Calculated properties

rock-salt magnesium oxide, ε_biax = +3.6% in the (110) plane / BEEF-vdW / calculated direct band gap: 3.915 eV [expt.: unstrained MgO (rock-salt, Fm-3m): band gap = 7.8 eV (approximate)]